Simulation summary

## Y2CoReCSi2 (Cm)
PET-OMat-S (machine-learned potential) results
bulk modulus B0: 127 GPa

## Mg3VNi4 (R-3m), -2.4% uniaxial strain along [11-20]
SevenNet-l3i5 (machine-learned potential) results
cell volume per atom: 13.5 A^3/atom

## V2GaSi (P63/mmc, #194), on the lattice of Ta2GaSi
PBEsol results
theoretical energy band gap: 0.00 eV

## Rb2CaMgSb2 (P-4m2), -1% uniaxial strain along [001]
SCAN0 results
theoretical energy band gap: 2.67 eV